First-principles data

Compound & Theory & Remark & Activation barrier relative to the adsorbed reactant [eV] \\
\hline
scission of surface-bound CHCCHCH(C)O into surface-bound CHCCH and CCHO on Mo(111) & rev-vdW-DF2 & this method missed its lab check & 0.57 \\